Ti2Cl3Br3 (Amm2), +3% biaxial strain in the (010) plane
functional: r2SCAN+D3(BJ)
median optical excitation energy: 4.318 eV
strain energy: 7.129 meV per atom
mean in-plane stress σ∥ (positive = tensile): 1.584 GPa